Calculated properties

Compound	Case	Method	Remark	Result
Σ7 (21-30) twin boundary in WC-type MoP	-	RPBE	not checked against measurements	work of separation 3.27 J/m²
Σ3 (110)/(114)[1-10] asymmetric tilt GB in B1-TiN	-	GGA-PBEsol	not checked against measurements	work of separation 3.59 J/m²
Σ29 (520)[001] symmetric tilt grain boundary in CsCl-type NiAl	-	RPBE	not checked against measurements	work of separation 2.66 J/m²
(111)[1-10] STGB in C11b MoSi2	-	r²SCAN	not checked against measurements	work of separation 2.98 J/m²
Mo/H/Mo sandwich with bcc (110) leads and an H coverage of 3.6 atoms/nm²	listed from the bottom up, close-packed rows parallel	GGA-PBEsol	the same calculation in r2SCAN missed its lab check; an idealized interface	work of separation (at the weakest cut) 5.50 J/m²
the fcc Rh(111) / 12.4 H atoms per nm² / fcc Rh(111) junction	listed from the bottom up, close-packed rows parallel, the two leads aligned	GGA-PBEsol	the same calculation in r2SCAN missed its lab check; an idealized interface	work of separation (at the weakest cut) 3.28 J/m²
Σ9 (5 5 11)/(1 1 13)[1-10] asymmetric tilt grain boundary in diamond-cubic Si	-	HSE06	not checked against measurements; a lower structure may exist; may not be converged	work of separation 2.64 J/m²
Σ31 (7-32)[11-2] symmetric tilt grain boundary in fcc Cu	-	RPBE	not checked against measurements; a lower structure may exist; may depend on the cell's size	work of separation 2.08 J/m²
θ-CuAl2(110) homojunction with Al/Al2 terminations and an interfacial Cl coverage of 3.3 atoms nm⁻²	listed from the bottom up, close-packed rows parallel	GGA-PBEsol	the same calculation in r2SCAN missed its lab check; an idealized interface; the parted faces rebuild; a lower structure may exist	work of separation (at the weakest cut) 1.36 J/m²
Σ77 (8-23)[11-2] symmetric tilt grain boundary in fcc Ir	-	RPBE	not checked against measurements	work of separation 3.80 J/m²
Σ3 [1-10] asymmetric tilt grain boundary with boundary planes (11 11 -4) and (1 1 16) in bcc W	-	GGA-PBEsol	not checked against measurements	work of separation 6.35 J/m²
Σ5 (210) twin boundary in B20 CoSi	-	r²SCAN	not checked against measurements; r2SCAN probably overstates its magnetism	work of separation 3.14 J/m²